Simulation summary

We ran RPBE//rev-vdW-DF2 on the reaction Cu(P(CH3)3)(Cp)* → Cu(Cp)* + P(CH3)3* on Al/Cu-terminated θ-CuAl2(101) (remark: a bond is so stretched that an adsorbate may be little more than its pieces) and found that its activation barrier from the adsorbed reactant is 0.56 eV.

When the reaction HCOOH* → HCO* + OH* on Rh(211) precovered with 1.7 (MeCp) per nm² (in-plane cell area 1.78 nm²) is calculated with optB88-vdW//rev-vdW-DF2 (remark: the same calculation in rev-vdW-DF2 missed its lab check on clean surfaces' barriers; the layer has a lower arrangement that the search missed), the activation barrier from the adsorbed reactant is 0.52 eV.